Computed values

Ir2CoZn, slab model of the (100) surface, about 9 Å thick, with Ni for the outermost Co; r²SCAN (remark: doubtful); electron work function: 5.07 eV